Computed values

Y$_4$N$_3$ in I4/mmm, tetragonal, (100)-oriented surface, 12.2 Å thick film
functional: PET-OMAD-S (machine-learned potential)
surface formation energy: 0.91 J m⁻²